DFT results

At the DFT-PBEsol level, a tetragonal Co4 Pt5 Zn1(110) slab (P4/mmm) (7.6 Å film) shows a calculated energy band gap of 0.00 eV.

According to rev-vdW-DF2, SrCaIr4In4 (Cmmm) has a near-Fermi-level density of states (DOS, window half-width ≈ 0.4 eV) of 0.510 states/eV per atom.

According to SevenNet-0 (machine-learned potential), a monoclinic Co1 Ge2 Zr2(010) slab (C2/m) (5.9 Å film) has a surface energy of 1.84 J/m2.

According to SevenNet-0 (machine-learned potential), a rhombohedral C1 Hf2 Sn1(11-20) slab (R3m) (8.2 Å film) has a surface energy of 1.73 J/m2.

According to DFT-PBEsol, Ge substituting for Al in Ag2AlTeSe4 (P1) (1 in 4) has a near-Fermi-level density of states (DOS, window half-width ≈ 0.4 eV) of 0.348 states/eV per atom.

At the WC level, a monoclinic C7 Ta6 W1(100) slab (C2/m) (9.8 Å film) (remark: doubtful: it includes the strain energy of another functional's geometry) shows a surface energy of 2.49 J/m2.

At the hybrid DFT (HSE06) level, tetragonal Cu6 La1 Si2 (P4/mmm) shows a near-Fermi-level density of states (DOS, window half-width ≈ 0.4 eV) of 0.307 states/eV per atom, a Voigt–Reuss–Hill shear modulus of 56.90 GPa, a VRH Young's modulus of 145.9 GPa, an elastic constant C11 of 200.6 GPa, an elastic constant C12 of 46.59 GPa and an elastic constant C13 of 82.80 GPa.

According to HSE06+D3(BJ), a neutral Li interstitial in trigonal Hf1 Nb1 Pt1 S6 (P3m1) (36-atom cell) has a near-Fermi-level density of states (DOS, window half-width ≈ 0.4 eV) of 0.229 states/eV per atom.